First-principles data

According to DFT (PBEsol), monoclinic YScTaNbO₈ (P2, No. 3) has an average nearest-neighbor distance around Ta (CN = 6) of 2.008 Å and an average nearest-neighbor distance around Nb (CN = 6) of 2.004 Å.